DFT results

With r2SCAN, we obtain for Y2HfPd9 [P4/mmm] a N(EF) of 0.24 per eV per atom.

Calculations on LaIr6Si4 [P-6m2] with r2SCAN yield a N(EF) of 0.28 per eV per atom.

Calculations on Mg2ZnGa [P21/m] with r2SCAN yield a N(EF) of 0.27 per eV per atom.

Calculations on TaNb12Sb3 [Pmmm] with r2SCAN yield a N(EF) of 0.53 per eV per atom.

With r2SCAN+rVV10, we obtain for NaAg2IrCl8 [P2/m] a N(EF) of 0.54 per eV per atom.

With r2SCAN, we obtain for VCoAl [Cmcm] a N(EF) of 0.43 per eV per atom.

With r2SCAN+rVV10, we obtain for Rb8PaO6 [R-3] a N(EF) of 0.12 per eV per atom.

With r2SCAN+rVV10, we obtain for Ge3AsTe4 [Imm2] a N(EF) of 0.32 per eV per atom.

Calculations on Pd8PtSb2 [Immm] with r2SCAN yield a N(EF) of 0.53 per eV per atom.

Calculations on Nb3Mn8Zn [Cm] with r2SCAN yield a N(EF) of 0.72 per eV per atom.

Calculations on La2PtCu3 [Fmmm] with r2SCAN yield a N(EF) of 0.78 per eV per atom.

With r2SCAN+rVV10, we obtain for Y6Bi5Se [C2/m] a N(EF) of 0.20 per eV per atom.

Calculations on Ag3Ge4Te8 [C2/m] with r2SCAN+rVV10 yield a N(EF) of 0.46 per eV per atom.

Calculations on Ba4InO2 [Ima2] with r2SCAN+rVV10 yield a N(EF) of 0.25 per eV per atom.

With r2SCAN, we obtain for TaMoCo6 [Pmm2] a N(EF) of 0.54 per eV per atom.

With r2SCAN, we obtain for SrPt2Cd4 [P42/mnm] a N(EF) of 0.32 per eV per atom.